I$_{2}$Pb$_{2}$Te (P3m1), carriers: electrons; PBEsol, with the gap widened to HSE06's; electronic dielectric constant with a scissor shift to the HSE06 band gap 9.1; total (electronic + ionic) dielectric constant with the gap shifted to that of HSE06 35.3
F$_{5}$IPb$_{3}$ (P4/nmm); r²SCAN+rVV10; static relative permittivity 33.6
B$_{2}$Co$_{2}$NY (I4/mmm); r²SCAN; calculated density 6.55 g/cc; cohesive energy (E$_{coh}$) 5.90 eV per atom; Fermi-level density of states 0.209 per eV per atom
K$_{2}$O$_{5}$Si$_{2}$ (Cc); r²SCAN+rVV10; magnetization M 0.00 μB/atom